First-principles data

| crystal | system | functional | remark | result |
|---|---|---|---|---|
| conversion of HBr + Sn(OH)₃(OSn(OH)₃) to SnBr(OH)₃ + Sn(OH)₄ in water | undissociated species, c = 1 mol/L, pure H2O as implicit solvent only | ωB97M-V/SMD//B3LYP-D4 | checked against only a few measurements | Gibbs free energy change for the reaction at 25 °C -77.8 kJ/mol; E_el(products) − E_el(reactants) -65.2 kJ/mol |
| conversion of NH₂OH + Ti(OH)₃(OTi(OH)₃) to Ti(OH)₃(ONH₂) + Ti(OH)₄ in water | undissociated species, c = 1 mol/L, pure H2O as implicit solvent only | LC-ωPBE-D3(BJ)/SMD//B3LYP-D4 | checked against only a few measurements | Gibbs free energy change for the reaction at 25 °C -16.1 kJ/mol |
| the aqueous reaction H2O + Si(OH)3(CH(SiH3)2) → Si(OH)4 + SiH3(CH2SiH3) | undissociated molecules at 1 mol/L in pure water, no explicit solvent | r²SCAN-D4/SMD//B3LYP-D4 | checked against only a few measurements | Gibbs free energy change for the reaction at 25 °C -96.9 kJ/mol |
| the aqueous reaction HF + GeH(GeH3)2(SiH3) → GeF(GeH3)2(SiH3) + H2 | undissociated molecules at 1 mol/L in pure water, no explicit solvent | ωB97M-V/SMD//B3LYP-D4 | checked against only a few measurements; the continuum hydrates HF too weakly | Gibbs free energy change for the reaction at 25 °C -20.9 kJ/mol; E_el(products) − E_el(reactants) -15.4 kJ/mol |
| aqueous-phase reaction between CH₃C(O)OOH and SiH₂(OH)(SiH₂SiH₃) forming CH₃COOH and SiH₂(OH)(OSiH₂SiH₃) | undissociated species, c = 1 mol/L, pure H2O as implicit solvent only | DLPNO-CCSD(T)/CBS//B3LYP-D4 plus ωB97M-V/SMD solvation | checked against only a few measurements | Gibbs free energy change for the reaction at 25 °C -532.9 kJ/mol |
| conversion of H₂O₂ + Sn(OH)₃(OIn(OH)₂(H₂O)) to Sn(OH)₃(OOH) + In(OH)₃(H₂O) in water | undissociated species, c = 1 mol/L, pure H2O as implicit solvent only | LC-ωPBE-D3(BJ)/SMD//B3LYP-D4 | checked against only a few measurements | Gibbs free energy change for the reaction at 25 °C 22.2 kJ/mol |
| aqueous reaction HF + [Si(OH)3(OIn(OH)3)]⁻ → Si(OH)4 + [InF(OH)3]⁻ | undissociated species, c = 1 mol/L, pure H2O as implicit solvent only | DLPNO-CCSD(T)/CBS//B3LYP-D4 plus ωB97M-V/SMD solvation | checked against only a few measurements; the continuum hydrates HF too weakly; continuum solvation is poor at so high a charge | Gibbs free energy change for the reaction at 25 °C -24.5 kJ/mol |
| aqueous-phase reaction between CH₃C(O)OOH and SiH(OH)(PH₂)(SiH₃) forming CH₃COOH and Si(OH)₂(PH₂)(SiH₃) | undissociated species, c = 1 mol/L, pure H2O as implicit solvent only | ωB97M-V/C-PCM//B3LYP-D4 | checked against only a few measurements | Gibbs free energy change for the reaction at 25 °C -435.7 kJ/mol |
| the aqueous reaction Si(OH)3(CH3) + H2O → CH4 + Si(OH)4 | undissociated molecules at 1 mol/L in pure water, no explicit solvent | ωB97M-V/C-PCM//B3LYP-D4 | checked against only a few measurements | Gibbs free energy change for the reaction at 25 °C -107.6 kJ/mol |
| aqueous reaction CH3COOH + Zn(OH)(OZn(OH)(H2O)2)(H2O)2 → Zn(OH)(OC(O)(CH3))(H2O)2 + Zn(OH)2(H2O)2 | undissociated species, c = 1 mol/L, pure H2O as implicit solvent only | DLPNO-CCSD(T)/CBS//B3LYP-D4 plus ωB97M-V/SMD solvation | checked against only a few measurements | Gibbs free energy change for the reaction at 25 °C 6.8 kJ/mol |
| aqueous-phase reaction between Si(OH)(CH₃)(SiH₃)₂ and H₂O₂ forming Si(OH)(CH₃)(SiH₃)(OSiH₃) and H₂O | undissociated species, c = 1 mol/L, pure H2O as implicit solvent only | ωB97M-V/SMD//B3LYP-D4 | checked against only a few measurements | Gibbs free energy change for the reaction at 25 °C -534.9 kJ/mol; E_el(products) − E_el(reactants) -551.5 kJ/mol |
| reaction between H₂O and Al(OH)₂(OAlF₂(H₂O))(H₂O) in water yielding AlF₂(OH)(H₂O) and Al(OH)₃(H₂O) | undissociated species, c = 1 mol/L, pure H2O as implicit solvent only | ωB97M-V/C-PCM//B3LYP-D4 | checked against only a few measurements | Gibbs free energy change for the reaction at 25 °C 44.2 kJ/mol |
| aqueous-phase reaction between HOCl and SiH₂(GeH₃)₂ forming HCl and SiH₂(GeH₃)(OGeH₃) | undissociated species, c = 1 mol/L, pure H2O as implicit solvent only | PBE0-D3(BJ)/SMD//B3LYP-D4 | checked against only a few measurements | Gibbs free energy change for the reaction at 25 °C -313.2 kJ/mol |
| aqueous-phase reaction between H₂O and SiH₂(OH)(SnH₃) forming SiH₂(OH)₂ and SnH₄ | undissociated species, c = 1 mol/L, pure H2O as implicit solvent only | ωB97M-V/C-PCM//B3LYP-D4 | checked against only a few measurements | Gibbs free energy change for the reaction at 25 °C -100.8 kJ/mol |
| aqueous-phase reaction between HF and GeHF₂(GeH₃) forming GeHF₃ and GeH₄ | undissociated species, c = 1 mol/L, pure H2O as implicit solvent only | DLPNO-CCSD(T)/CBS//B3LYP-D4 plus ωB97M-V/SMD solvation | checked against only a few measurements; the continuum hydrates HF too weakly | Gibbs free energy change for the reaction at 25 °C -22.1 kJ/mol |
| conversion of NH₃ + Mo(O)₂(OH)(OMo(O)₂(OH)) to Mo(O)₂(OH)(NH₂) + Mo(O)₂(OH)₂ in water | undissociated species, c = 1 mol/L, pure H2O as implicit solvent only | PBE0-D3(BJ)/SMD//B3LYP-D4 | checked against only a few measurements | Gibbs free energy change for the reaction at 25 °C 1.1 kJ/mol |
| aqueous-phase reaction between HF and Ge(OH)₃(OSiH₃) forming SiH₃(OH) and GeF(OH)₃ | undissociated species, c = 1 mol/L, pure H2O as implicit solvent only | PBE0-D3(BJ)/SMD//B3LYP-D4 | checked against only a few measurements; the continuum hydrates HF too weakly | Gibbs free energy change for the reaction at 25 °C -20.3 kJ/mol |
| aqueous-phase reaction between HF and SiCl₂(OH)₂ forming HCl and SiFCl(OH)₂ | undissociated species, c = 1 mol/L, pure H2O as implicit solvent only | PBE0-D3(BJ)/SMD//B3LYP-D4 | checked against only a few measurements; the continuum hydrates HF too weakly | Gibbs free energy change for the reaction at 25 °C -37.6 kJ/mol |
| the aqueous reaction H2O + H16Si10 (SMILES [SiH2]1[SiH]2[SiH2][SiH]3[SiH2][SiH]1[SiH2][SiH]([SiH2]2)[SiH2]3) → H18OSi10 (SMILES O[SiH]1[SiH2][SiH]2[SiH2][SiH]([SiH3])[SiH2][SiH]([SiH2]1)[SiH2]2) | undissociated molecules at 1 mol/L in pure water, no explicit solvent | LC-ωPBE-D3(BJ)/SMD//B3LYP-D4 | checked against only a few measurements | Gibbs free energy change for the reaction at 25 °C -3.9 kJ/mol |
| the aqueous reaction H2O2 + GeH(OH)3 → H2O + Ge(OH)4 | undissociated molecules at 1 mol/L in pure water, no explicit solvent | LC-ωPBE-D3(BJ)/SMD//B3LYP-D4 | checked against only a few measurements | Gibbs free energy change for the reaction at 25 °C -374.5 kJ/mol |
| aqueous-phase reaction between SiF₂(CH₂SiH₃)₂ and H₂O forming SiH₃(CH₃) and SiF₂(OH)(CH₂SiH₃) | undissociated species, c = 1 mol/L, pure H2O as implicit solvent only | ωB97M-V/SMD//B3LYP-D4 | checked against only a few measurements | Gibbs free energy change for the reaction at 25 °C -94.1 kJ/mol; E_el(products) − E_el(reactants) -81.1 kJ/mol |
| conversion of HF + Si(OH)₃(OAl(OH)₂(H₂O)) to Si(OH)₄ + AlF(OH)₂(H₂O) in water | undissociated species, c = 1 mol/L, pure H2O as implicit solvent only | ωB97M-V/C-PCM//B3LYP-D4 | checked against only a few measurements | Gibbs free energy change for the reaction at 25 °C -31.5 kJ/mol |
| the aqueous reaction SiF3(GeH3) + H2O2 → SiF3(OGeH3) + H2O | undissociated molecules at 1 mol/L in pure water, no explicit solvent | ωB97M-V/SMD//B3LYP-D4 | checked against only a few measurements | Gibbs free energy change for the reaction at 25 °C -467.9 kJ/mol; E_el(products) − E_el(reactants) -483.6 kJ/mol |
| aqueous-phase reaction between HCl and Ge(OH)₃(OGeF₃) forming GeF₃Cl and Ge(OH)₄ | undissociated species, c = 1 mol/L, pure H2O as implicit solvent only | ωB97M-V/SMD//B3LYP-D4 | checked against only a few measurements | Gibbs free energy change for the reaction at 25 °C -21.3 kJ/mol; E_el(products) − E_el(reactants) -16.1 kJ/mol |
| the aqueous reaction SiF3(NHSiH3) + NH3 → SiH3(NH2) + SiF3(NH2) | undissociated molecules at 1 mol/L in pure water, no explicit solvent | PBE0-D3(BJ)/SMD//B3LYP-D4 | checked against only a few measurements | Gibbs free energy change for the reaction at 25 °C 0.8 kJ/mol |
| the aqueous reaction HF + Ge(OH)3(NHGeH3) → GeH3(NH2) + GeF(OH)3 | undissociated molecules at 1 mol/L in pure water, no explicit solvent | ωB97M-V/C-PCM//B3LYP-D4 | checked against only a few measurements | Gibbs free energy change for the reaction at 25 °C -36.1 kJ/mol |
| aqueous reaction HF + H16Si10 (SMILES [SiH2]1[SiH]2[SiH2][SiH]3[SiH2][SiH]1[SiH2][SiH]([SiH2]2)[SiH2]3) → H17FSi10 (SMILES F[SiH]1[SiH2][SiH]2[SiH2][SiH]([SiH3])[SiH2][SiH]([SiH2]1)[SiH2]2) | undissociated species, c = 1 mol/L, pure H2O as implicit solvent only | ωB97M-V/SMD//B3LYP-D4 | checked against only a few measurements; the continuum hydrates HF too weakly | Gibbs free energy change for the reaction at 25 °C -56.3 kJ/mol; E_el(products) − E_el(reactants) -82.7 kJ/mol |
| the aqueous reaction HF + C6H15FSi4 (SMILES F[Si]12C[SiH]3C[SiH](C[SiH](C3)C1)C2) → C6H16F2Si4 (SMILES C[SiH]1C[SiH]2C[SiH](C1)C[Si](F)(F)C2) | undissociated molecules at 1 mol/L in pure water, no explicit solvent | r²SCAN-D4/SMD//B3LYP-D4 | checked against only a few measurements; the continuum hydrates HF too weakly | Gibbs free energy change for the reaction at 25 °C -104.1 kJ/mol |
| aqueous-phase reaction between HF and InCl₂(PH₂)(H₂O) forming PH₃ and InFCl₂(H₂O) | undissociated species, c = 1 mol/L, pure H2O as implicit solvent only | DLPNO-CCSD(T)/CBS//B3LYP-D4 plus ωB97M-V/SMD solvation | checked against only a few measurements; the continuum hydrates HF too weakly | Gibbs free energy change for the reaction at 25 °C -2.7 kJ/mol |
| aqueous-phase reaction between CH₃C(O)OOH and GeHF(SiH₃)₂ forming CH₃COOH and GeF(OH)(SiH₃)₂ | undissociated species, c = 1 mol/L, pure H2O as implicit solvent only | LC-ωPBE-D3(BJ)/SMD//B3LYP-D4 | checked against only a few measurements | Gibbs free energy change for the reaction at 25 °C -376.4 kJ/mol |
| aqueous-phase reaction between H₂O₂ and Si(OH)(AsH₂)(SiH₃)₂ forming H₂O and Si(OH)(AsH₂)(SiH₃)(OSiH₃) | undissociated species, c = 1 mol/L, pure H2O as implicit solvent only | PBE0-D3(BJ)/SMD//B3LYP-D4 | checked against only a few measurements | Gibbs free energy change for the reaction at 25 °C -494.9 kJ/mol |
| the aqueous reaction H2O2 + GeF2(GeH3)2 → H2O + GeF2(GeH3)(OGeH3) | undissociated molecules at 1 mol/L in pure water, no explicit solvent | DLPNO-CCSD(T)/CBS//B3LYP-D4 plus ωB97M-V/SMD solvation | checked against only a few measurements | Gibbs free energy change for the reaction at 25 °C -383.1 kJ/mol |